Simulation summary

With r²SCAN, we obtain for TiWAs4 [Cm] a mean Bader charge (Ti) of 1.44 e, a mean Bader charge (W) of 0.87 e and a mean Bader charge (As) of -0.58 e. Calculations on monoclinic AsCoP [P2$_{1}$] with r²SCAN yield an energy above hull of 30 meV/atom, a cohesive energy of 4.04 eV/atom and a density of 6.46 g/cm³. With r²SCAN, we obtain for hexagonal intermetallic Y$_{3}$IrPtIn$_{3}$ [P$\bar{6}$] a states at the Fermi level of 0.54 per eV per atom. With r2SCAN+U, we obtain for CoMn3O8 [P63mc] a shear modulus of 90.8 GPa, a Young's modulus of 229 GPa, a Poisson ratio of 0.26, a density of 4.94 g/cm³, a hydrostatic bulk modulus of 156 GPa and a universal anisotropy index of 0.11. Calculations on tetragonal intermetallic Cu$_{5}$ZnGa$_{2}$ [I4/mmm] with r²SCAN yield a field gradient Vzz (Zn) of 2.60 ×10²¹ V/m², a field gradient's asymmetry (Zn) of 0.00, a quadrupole coupling size (Zn) of 7.66 MHz, a highest NQR line (Zn) of 2.30 MHz, a field gradient Vzz (Ga) of -1.51 ×10²¹ V/m² and a field gradient's asymmetry (Ga) of 0.00. With r²SCAN, we obtain for monoclinic tin vanadium selenide SnV$_{4}$Se$_{8}$ [C2/m] a volume of 22.8 Å³ per atom. With r²SCAN, we obtain for LaYRhPt [Amm2] an electrons per atom (filled shells, La 5d) of 2.2, a band centre from the Fermi level (filled shells, La 5d) of -2.66 eV, an electrons per atom (filled shells, La 4f) of 0.2, a band centre from the Fermi level (filled shells, La 4f) of -2.17 eV, an electrons per atom (filled shells, Y 4d) of 1.8 and a band centre from the Fermi level (filled shells, Y 4d) of -2.43 eV. With r²SCAN, we obtain for tetragonal intermetallic Ta$_{4}$Co$_{5}$ [I4/mmm] (remark: metallic, and in good metals electrons carry most of the heat) a bulk over shear modulus of 2.52, a longitudinal sound speed of 4.97 km/s, a transverse sound speed of 2.53 km/s, a mean sound speed of 2.84 km/s, a Debye temperature of 352 K and a minimum lattice thermal conductivity of 0.97 W/(m K). Calculations on tetragonal intermetallic BaZn$_{3}$Ga$_{4}$ [P4/mmm] with r²SCAN yield a states at the Fermi level of 0.36 per eV per atom. Calculations on monoclinic francium osmium oxide Fr$_{5}$OsO$_{6}$ [C2/m] with r²SCAN yield a mean Bader charge (Fr) of 0.84 e, a mean Bader charge (Os) of 2.70 e and a mean Bader charge (O) of -1.15 e. With r²SCAN, we obtain for tetragonal intermetallic HfNbPd [P4/nmm] a states at the Fermi level of 0.72 per eV per atom. Calculations on Pd7InBi2Sb2 [C2/m] with r²SCAN yield a colour CIELAB (L*) of 86, a colour CIELAB (a*) of 0.00, a colour CIELAB (b*) of 4 and a colour CIELAB (C*) of 4.